Simulation summary

Within r2SCAN+rVV10, CuC2S2O6F6 [#2] is found to have a Δa/a (%) per 1% ΔV/V of 0.25, a per cent change in b-axis length for a unit-cell volume change of 1 per cent of 0.40 and an axial strain ε_c (%) at a volume strain of 1% of 0.28. Within r2SCAN+U, HoCrTeO6 [#163] is found to have a Δa/a (%) per 1% ΔV/V of 0.23 and an axial strain ε_c (%) at a volume strain of 1% of 0.54. Within r2SCAN, Ti3O3N2 [Cm] is found to have a Δa/a (%) per 1% ΔV/V of 0.40, a per cent change in b-axis length for a unit-cell volume change of 1 per cent of 0.22 and an axial strain ε_c (%) at a volume strain of 1% of 0.38. Within r2SCAN, Ta3W [#123] is found to have a Δa/a (%) per 1% ΔV/V of 0.33 and an axial strain ε_c (%) at a volume strain of 1% of 0.34. Within r2SCAN, Zr5Sb3As [#193] is found to have a Δa/a (%) per 1% ΔV/V of 0.27 and an axial strain ε_c (%) at a volume strain of 1% of 0.46. Within r2SCAN+rVV10, ordered Hg0.5Cd0.5Se [#160] is found to have a Δa/a (%) per 1% ΔV/V of 0.33 and an axial strain ε_c (%) at a volume strain of 1% of 0.34. RbAsO2 [#57] was studied in r2SCAN, where its Δa/a (%) per 1% ΔV/V equals 0.60, its per cent change in b-axis length for a unit-cell volume change of 1 per cent equals 0.27 and its axial strain ε_c (%) at a volume strain of 1% equals 0.13. Within r2SCAN, langasite-type La3Ga5GeO14 is found to have a Δa/a (%) per 1% ΔV/V of 0.38 and an axial strain ε_c (%) at a volume strain of 1% of 0.25.